Task: estimate the hybrid DFT (HSE06) result for an N-vacancy defect near the interface of pseudomorphically strained Al0.5Ga0.5N on GaN(0001) (1.5 Å into Al0.5Ga0.5N from interface 2, N-face (000-1) GaN against Al0.5Ga0.5N, site bonded to 2 Al + 2 Ga) (remark: one site in one model; this method missed its lab check).
Answer: Et − Ev (+1/0), Al0.5Ga0.5N 3.56 eV and conduction band minimum of Al0.5Ga0.5N minus the (+1/0) charge transition level 0.58 eV